First-principles data

At the PET-OMat-S (machine-learned potential) level, SnRbCsCl6 [F-43m, No. 216] shows an isotropic aggregate VP of 2.218 km/s, a transverse elastic wave velocity in the polycrystal of 1.238 km/s and a Debye temperature ΘD from the average sound velocity of 127.7 K. At the TPSS level, rock-salt SnSe [Fm-3m, No. 225] shows an isotropic aggregate VP of 3.892 km/s, a transverse elastic wave velocity in the polycrystal of 2.198 km/s and a Debye temperature ΘD from the average sound velocity of 241.2 K. In the lab, SnSe (Pnma) shows a transverse speed of sound of 1250 m/s (ultrasonic pulse echo). In the lab, SnSe (phase not stated) shows a Debye temperature of 210 K (80 K). In the lab, SnSe (α, Pnma) shows a longitudinal speed of sound of 2717 m/s.